First-principles data

## strontium cobalt tungstate (space group P2_1/c), neutral W(Co) center, simulation box of 40 atoms
HISS results
total spin moment per cell: 11 μ_B
max. atomic spin moment m_s: 2.703 μ_B

## nickel (space group Fm-3m), As(Ni) center, 1/27 substitution
PBEsol results
ΔE_sub: -0.73 eV

## Al4PAsSb2 (space group Cm), (010) surface, 10.4 Å film
HSEsol results
conduction band minimum below the vacuum level: 4.38 eV

## Ca2WO5 (space group C2), (001) surface plane, thickness t = 16.1 Å
HSE06 results
mean nearest-neighbor separation: 1.950 Å
slab thickness between the outermost nuclei: 14.04 Å
smallest interatomic separation: 1.775 Å

## Hf3Rh3Ni2B (space group P-62m), neutral Hf(Rh) center, 27-atom cell, chemical potentials of the pure elements
SevenNet-l3i5 (machine-learned potential) results
formation energy E_f: 1.50 eV

## La2Pd2Sn, (100) film, ~12 Å thick, indexed on the ordered crystal's axes
rev-vdW-DF2 results
D(E) averaged from about 0.2 eV below to about 0.2 eV above E_F: 0.545 states/eV per atom

## NiCu (space group I4_1/amd), (001) surface plane, thickness t = 8.7 Å
HSE06 results
D(E) averaged from about 0.2 eV below to about 0.2 eV above E_F: 0.169 states/eV per atom
spin polarization near the Fermi level: 18.36 %
max. atomic spin moment m_s: 0.933 μ_B

## PtSbAs (space group P2_13)
PET-MAD-S 1.6 (machine-learned potential) results
remark: without LO-TO splitting
highest optical phonon frequency at Γ: 240 cm^-1

## CaAgCuSi2 (space group I-4m2), (100) surface plane, thickness t = 4.1 Å
PBEsol results
γ_surf: 1.18 J m-2

## KOsOCl4, Ca(K) center in a sheet, 1/4 substitution
HSE06 results
remark: doubtful: this k-mesh is coarse for a metal
vacuum work function: 7.30 eV

## Cu2Ti3O8 (space group C2/m), Nb(Ti) center (site 1 of 2), 1/6 substitution
r²SCAN+D3(BJ)-ATM results
remark: not the ground state
ΔE_sub: 0.97 eV

## Y3RhPd2InSn2 (space group Amm2), (010) surface, 6.6 Å film
PBEsol results
remark: doubtful
D(E) averaged from about 0.2 eV below to about 0.2 eV above E_F: 0.589 states/eV per atom

## Fe5O8, (110) film, roughly 10 Å in thickness, outermost O sites occupied by Se
PBEsol results
mean nearest-neighbor separation: 1.910 Å
thickness t measured between outermost atomic centres: 10.09 Å
distance from a substituent to the closest unsubstituted atom of the slab: 2.309 Å

## rutile SnO2 (space group P42/mnm)
PBEsol results
computed lowest direct band-gap energy E_dir: 0.918 eV
measured: band gap 3.5 eV (n-type electrode)

## 2H-vanadium diselenide, sheet, number of layers: 1
HSE03 results
max. atomic spin moment m_s: 1.351 μ_B

## CaZn11 (space group I4_1/amd)
r²SCAN+D4 results
D(E) averaged from about 0.4 eV below to about 0.4 eV above E_F: 0.179 states/eV per atom